{"formula": "oxygen atom at a regular site near the amorphous Al2O3/amorphous InGaZnO4 interface", "case": "3.2 Å into the amorphous Al2O3 from interface 1, total charge +1, reaction: O-H → H on another O, sought towards the channel's middle", "xc": "r2SCAN + harmonic transition-state theory", "remark": "one path at one site in one model; only H's modes are counted; no tunnelling; not checked against measurements", "forward H/D kinetic isotope effect at 125 °C": 3.7, "forward H/D kinetic isotope effect at 400 °C": 2.4}
{"formula": "otherwise hydrogen-terminated 4H-SiC(0001) surface with steps one bilayer high", "case": "reaction B(CH3)3(g) → B(CH3)2* + CH3* (dissociative adsorption) at two neighbouring atoms of a step's edge (bare C and bare C), 2.62 nm² surface cell", "xc": "r2SCAN+rVV10", "B–C distance for the bond formed in the reaction, in the product [Å]": 1.62, "C-C bond length of the newly formed bond in the product [Å]": 1.56}
{"formula": "neutral Mg atom interacting with a neutral Hf atom in vacuum", "case": "lowest electronic state found, unrestricted calculation", "xc": "scalar-relativistic r2SCAN", "⟨S²⟩ value at R = 2 Å": 6.02, "⟨S²⟩ value at R = 2.2 Å": 6.02, "⟨S²⟩ value at R = 2.4 Å": 2.48, "⟨S²⟩ value at R = 2.6 Å": 2.35, "⟨S²⟩ value at R = 2.8 Å": 2.25}
{"formula": "reaction TaCp(CO)4(g) + 5/2 SiH2Cl2(g) → TaSi2(s) + 1/2 SiCl2(g) + 5/2 C2H2(g) + 4 CO(g) + 1/2 H2(g) + 4 HCl(g)", "xc": "r2SCAN+rVV10//rev-vdW-DF2", "remark": "this method missed its lab check, putting depositions too far uphill", "ZPE-uncorrected reaction energy (electronic energies only) [eV]": 12.13, "reaction free energy at 200 °C with each gas at 1 bar [eV]": 6.12, "reaction free energy at 300 °C with each gas at 1 bar [eV]": 4.99, "reaction free energy at 400 °C with each gas at 1 bar [eV]": 3.85}
{"formula": "abstraction reaction AlH(CH3)2 + Cl → AlH(CH2)(CH3) + HCl in the gas phase", "xc": "transition-state theory with Eckart tunneling on r2SCAN-D4//ωB97X-D3(BJ)", "remark": "in ωB97M-V at 300 °C it's limited by collisions, so only an upper bound; overstated, as the saddle lies below the reactants; the pair may be trapped as a complex", "base-10 logarithm of the limiting high-pressure rate constant k∞ in cm³ molecule⁻¹ s⁻¹ at 100 °C": -9.3, "base-10 logarithm of the limiting high-pressure rate constant k∞ in cm³ molecule⁻¹ s⁻¹ at 200 °C": -9.3, "base-10 logarithm of the limiting high-pressure rate constant k∞ in cm³ molecule⁻¹ s⁻¹ at 300 °C": -9.2, "base-10 logarithm of the limiting high-pressure rate constant k∞ in cm³ molecule⁻¹ s⁻¹ at 400 °C": -9.2}
{"formula": "Mo(110) with one threefold-site O atom per two top-layer Mo atoms (2×1 periodicity)", "case": "surface Mo atom (bonded to O and 10 Mo, and to C of the adsorbate; 1.1 Å below the adsorbate-free surface's top heavy atom) beside intact adsorbed benzaldehyde, surface coverage 0.89 nm⁻²", "xc": "PBEsol ΔSCF on r2SCAN+rVV10 geometries", "remark": "its lab check passed, but had no case like this", "Fermi-referenced Mo 3d5/2 XPS binding energy calibrated to a single measured peak [eV]": 227.82, "Mo 3d5/2 core-level shift with respect to the substrate line [eV]": -0.07}
{"formula": "ruthenium (Ru)", "sg": "No. 194", "case": "cleavage fracture on a (0001) plane decorated with Ca_Ru substitutional defects, calcium sheet concentration 3.95/nm², equivalent to 1 in every 4 primitive planar cells, neutral supercell, split at an interlayer distance of 2.13 Å", "xc": "RPBE on rescaled r2SCAN geometries", "remark": "not checked against measurements", "W_sep(with Ca) − W_sep(pure) per Ca atom for rigid cleavage [eV]": -1.46, "maximum traction under rigid separation (estimated at the r2SCAN peak-traction opening) [GPa]": 27.5, "estimated change in peak cohesive stress (σ_max − σ_max,pure)/σ_max,pure at the r2SCAN peak-traction opening [%]": -21.2}
{"formula": "TiN(100) (clean surface)", "case": "bis(ethylcyclopentadienyl)ruthenium adsorbed on a full inhibitor layer of pyridine (bound by pyridine → C5H4N* + ½ H2; 4.5 per nm²), less one molecule per cell,, 1.78 nm² periodic slab, gas held at 10 Pa", "xc": "transition-state theory on r2SCAN+rVV10", "remark": "not checked against measurements; its electronic state is in doubt; with estimated vibrations", "log10 of the fractional coverage of physisorbed or chemisorbed intact molecules in equilibrium with the gas at 250 °C, not counting reactions": -8.8}